First-principles data

GW (G0W0@PBEsol) predicts that Al2AsGaSb2 [Pm, monoclinic] ([010]–[100] shear strain: +2.25%) has a calculated band-gap energy of 0.97 eV.
r2SCAN+rVV10 gives SrBaZr2O6 [P4/mmm] a calculated band-gap energy of 3.77 eV.
GW (G0W0@PBE) predicts that Sc2InYN4 [P2/m] has a calculated band-gap energy of 1.56 eV.
r2SCAN predicts that Cd3In [Immm, orthorhombic] (uniaxial [100] strain of -0.8%) has a calculated band-gap energy of 0.00 eV.
rSCAN gives TiV4Si3 [I4/mcm] (+2.4% biaxial strain in the (001) plane) a calculated band-gap energy of 0.00 eV.
r2SCAN gives GeO4Zr [R-3m, rhombohedral] a calculated band-gap energy of 2.14 eV.
PBE gives O9PbSr3Ti2 [P-3m1, trigonal] a calculated band-gap energy of 2.68 eV.
PBEsol+D3 predicts that AuGaSeTe [I212121, orthorhombic] has a calculated band-gap energy of 0.00 eV.
Experimentally, unstrained AsV3 (A15, Pm-3n) has a band gap of 0 eV (a metal, no gap). PBE predicts that Cr3Si-type AsV3 (+1% biaxial strain parallel to (110)) has a calculated band-gap energy of 0.00 eV.
GLLB-SC predicts that a two-dimensional structure of BiGeSbTe4 (+3% in-plane biaxial strain) has a calculated band-gap energy of 0.45 eV.
PBE0 gives ordered Ba0.5Ca0.5TiO3 [Fm-3m, cubic] a calculated band-gap energy of 3.95 eV.
HSE06@PBE gives O6PbSr2Zr [P4/m, tetragonal] (keeping the Sr2ZrSnO6 lattice) a calculated band-gap energy of 3.33 eV.
PBEsol predicts that NaB [P63/mmc] has a calculated band-gap energy of 0.00 eV.
PBE gives ordered LiTa0.5Nb0.5S3 [R3, rhombohedral] a calculated band-gap energy of 0.83 eV.
LDA (VWN) predicts that PtS2Se2Sn [Pm, monoclinic] has a calculated band-gap energy of 0.16 eV.
PBE0 predicts that ordered SrZr0.5Ti0.5O3 [P4/mmm, tetragonal] (P4/mmm atomic arrangement with 67% mixed pairs) has a calculated band-gap energy of 4.66 eV.